compound & symmetry & system & method & remark & result \\
\hline
rhombohedral Rb3TiCl6 (rubidium titanium chloride) & R-3 & - & PBEsol & - & elastic tensor component C44 4.12 GPa; Γ-point frequency of the computational cell's topmost phonon branch 292.7 cm⁻¹; maximum local spin moment 0.829 μB; Hill-averaged Poisson ratio 0.385; isotropic aggregate VP 2.790 km/s; transverse elastic wave velocity in the polycrystal 1.208 km/s \\
tetragonal Ag4SnSb (silver tin antimonide) & P4/mmm & (1 0 1) face, 13.6 Å thin film & LDA & - & electron work function 4.71 eV \\
NiGeP3 & Cc & (010) surface, 10.6 Å film & r2SCAN & - & electron work function 4.62 eV \\
monoclinic Mg-In compound MgIn2 & C2/c & - & r2SCAN+D3(BJ) & - & theoretical bandgap 0.00 eV \\
tetragonal HgFr2F2Cl2 (1 0 0) & I4/mmm & 12.4 Å thin film & r2SCAN & - & electron affinity (EA) 3.15 eV \\
trigonal Ga2In2PSb3 & P3m1 & neutral P interstitial, 32-atom supercell, elemental reference states & r2SCAN & doubtful & formation energy 2.36 eV \\
orthorhombic NbVO5 (niobium vanadium oxide) & Pnma & Mn substituting for vanadium, substituted fraction x = 1/4 & r2SCAN & doubtful & substitutional energy 4.05 eV \\
monoclinic Cs2RbCr3Se6 (cesium rubidium chromium selenide) & Cm & - & PET-OMat-S (machine-learned potential) & - & transverse elastic wave velocity in the polycrystal 2.169 km/s; Debye temperature ΘD from the average sound velocity 241.1 K \\